Computed values

Q: What does r2SCAN+rVV10 give for HNMe2 adsorbed on bare TiN(111), ending in Ti (coverage 1.08 per nm², reacted: split into C2H4N (on Ti) and 3 × H (on Ti), 2 C-H and 1 N-H bonds opened) (remark: this method missed its lab check; the slab's magnetism is unchecked; the slab's magnetism is probably much exaggerated; other products may be lower)?
A: The ΔE_ads, reactive, from the gas phase (exothermic < 0) is -5.30 eV.

Q: What does rev-vdW-DF2 give for HexSH adsorbed on bare Mo(110) (coverage 0.89 per nm², reacted: split into C6H13S (on Mo) and H (on Mo), 1 S-H bond opened) (remark: the same calculation in r2SCAN+rVV10 missed its lab check; other products may be lower)?
A: The ΔE_ads, reactive, from the gas phase (exothermic < 0) is -3.68 eV.

Q: What does ωB97M-V//r2SCAN+rVV10 give for CHF3 adsorbed on the clean β-Si3N4(0001) surface (coverage 0.67 per nm², reacted: split into CHF (on N) and 2 × F (on Si), 2 C-F bonds opened) (remark: not checked against measurements; the surface is metastable, as it has a lower form; other products may be lower)?
A: The ΔE_ads, reactive, from the gas phase (exothermic < 0) is -5.31 eV.

Q: What does RPBE-D3//r2SCAN+rVV10 give for SiH2Cl2 on bare alpha-Al2O3(0001) (coverage 0.73 per nm², reacted: split into SiH2 (on O) and 2 × Cl (on Al), 2 Si-Cl bonds opened) (remark: not checked against measurements; other products may be lower)?
A: The ΔE_ads, reactive, from the gas phase (exothermic < 0) is -2.89 eV.

Q: What does rev-vdW-DF2//r2SCAN+rVV10 give for TaCl5 adsorbed on the fluorinated wurtzite ZnO(10-10) surface with a surface F density of 11.9 nm⁻² (coverage 0.75 per nm², reacted: split into TaCl4 (on F, O and Zn) and Cl (on Zn), 1 Ta-Cl bond opened) (remark: not checked against measurements; the surface is metastable, as it has a lower form; other products may be lower)?
A: The ΔE_ads, reactive, from the gas phase (exothermic < 0) is -1.82 eV.

Task: estimate the rev-vdW-DF2//r2SCAN+rVV10 result for adsorbed CF3COOH on Si(111):H with every surface Si site bearing one H (coverage 0.87 per nm², reacted: C2H2O2F3 (with H from the surface, on Si)) (remark: not checked against measurements; other products may be lower).
Answer: ΔE_ads, reactive, from the gas phase (exothermic < 0) -1.30 eV

Task: estimate the ωB97M-V//r2SCAN+rVV10 result for SiF2 on the (101) face of low-cristobalite SiO2 bearing 4.9 single silanol groups per nm² (coverage 0.61 per nm², reacted: SiOHF2 (with OH from the surface, on Si)) (remark: the same calculation in r2SCAN+rVV10 missed its lab check; other products may be lower).
Answer: ΔE_ads, reactive, from the gas phase (exothermic < 0) -1.47 eV

Q: What does rev-vdW-DF2//r2SCAN+rVV10 give for adsorption structure of Si2H6 on bare, non-hydroxylated m-HfO2(-111) (coverage 0.76 per nm², reacted: split into SiH3 (on O) and SiH3 (on Hf), 1 Si-Si bond opened) (remark: not checked against measurements; other products may be lower)?
A: The ΔE_ads, reactive, from the gas phase (exothermic < 0) is -1.15 eV.

Q: What does vdW-DF2 give for ZnMe2 adsorbed on bare Rh(111) (coverage 1.01 per nm², reacted: split into ZnCH3 (on Rh) and CH3 (on Rh), 1 Zn-C bond opened) (remark: the same calculation in r2SCAN+rVV10 missed its lab check)?
A: The ΔE_ads, reactive, from the gas phase (exothermic < 0) is -1.36 eV.

Q: What does vdW-DF2 give for SnI4 adsorbed on bare Cu(111) (coverage 1.14 per nm², reacted: split into SnI2 (on Cu) and 2 × I (on Cu), 2 I-Sn bonds opened) (remark: the same calculation in r2SCAN+rVV10 missed its lab check)?
A: The ΔE_ads, reactive, from the gas phase (exothermic < 0) is -3.13 eV.

Task: estimate the r2SCAN+rVV10 result for PCl3 adsorbed on Ru(0001), with a quarter layer of O in hcp hollows (2×2) (coverage 0.99 per nm², reacted: split into PCl (on O and Ru) and 2 × Cl (on Ru), 2 P-Cl bonds opened) (remark: not checked against measurements; other products may be lower).
Answer: ΔE_ads, reactive, from the gas phase (exothermic < 0) -4.30 eV

Q: What does vdW-DF2 give for SiH2I2/Ir(111), clean surface (coverage 0.98 per nm², reacted: split into SiH (on Ir), H (on Ir) and 2 × I (on Ir), 1 Si-H and 2 I-Si bonds opened) (remark: the same calculation in r2SCAN+rVV10 missed its lab check; other products may be lower)?
A: The ΔE_ads, reactive, from the gas phase (exothermic < 0) is -2.99 eV.

Q: What does vdW-DF2 give for NF3 adsorbed on bare RuAl(110) (coverage 1.00 per nm², reacted: split into N (on Al and Ru) and 3 × F (on Al and Ru), 3 F-N bonds opened) (remark: the same calculation in r2SCAN+rVV10 missed its lab check; other products may be lower)?
A: The ΔE_ads, reactive, from the gas phase (exothermic < 0) is -10.36 eV.

Q: What does vdW-DF2 give for Hf(NMe2)4 adsorbed on W(110), with half a layer of O in threefold hollows (2×1) (coverage 0.88 per nm², reacted: split into HfC6H18N3 (on O and W) and C2H6N (on W), 1 Hf-N bond opened) (remark: not checked against measurements; other products may be lower)?
A: The ΔE_ads, reactive, from the gas phase (exothermic < 0) is -1.83 eV.

Q: What does HSE06-D3//r2SCAN+rVV10 give for N2O adsorbed on Si0.5Ge0.5(100) with OH on the Si and H on the Ge of each dimer, on alternate sides of the row (coverage 0.82 per nm², reacted: split into N2 (unbound) and O (on Si), 1 N-O bond opened) (remark: not checked against measurements; one random arrangement of the alloy; other products may be lower)?
A: The ΔE_ads, reactive, from the gas phase (exothermic < 0) is -4.51 eV.

Task: estimate the rev-vdW-DF2//r2SCAN+rVV10 result for WF6 on hydroxylated β-Ga2O3(010) with 5.8 nm⁻² terminal and 5.8 nm⁻² bridging OH (coverage 0.73 per nm², reacted: WOF6 (with O from the surface, on Ga)) (remark: not checked against measurements; other products may be lower).
Answer: ΔE_ads, reactive, from the gas phase (exothermic < 0) -1.32 eV

Task: estimate the HSE06-D3//r2SCAN+rVV10 result for ZrCl4 adsorption on GaN(0001) covered by OH on 0.75 and H2O on 0.25 of the top Ga atoms (coverage 0.95 per nm², reacted: split into ZrCl3 (on O) and Cl (on Ga), 1 Zr-Cl bond opened) (remark: not checked against measurements; the slab has an unscreened polarization field; the surface is metastable, as it has a lower form; other products may be lower).
Answer: ΔE_ads, reactive, from the gas phase (exothermic < 0) -3.03 eV

Task: estimate the HSE06-D3//r2SCAN+rVV10 result for atomic N adsorbed on 4H-SiC(0001), with one H on each top Si atom (coverage 1.02 per nm², reacted: NH (with H from the surface, on Si)) (remark: not checked against measurements; other products may be lower).
Answer: ΔE_ads, reactive, from the gas phase (exothermic < 0) -3.71 eV